Calculated properties

PBEsol predicts that Ni diffusion along the Σ11 [1-10] symmetric tilt boundary with a (113) boundary plane in fcc Rh (remark: the same calculation in r2SCAN missed its lab check) has an energy barrier for migration along [1-10] of the pair formed by Ni on a Rh site and a Rh vacancy of 1.01 eV, an energy barrier for migration along [33-2] of the pair formed by Ni on a Rh site and a Rh vacancy of 1.66 eV, an activation energy for migration of the Ni interstitial or interstitialcy along [1-10] of 1.86 eV and an activation energy for migration of the Ni interstitial or interstitialcy along [33-2] of 1.86 eV.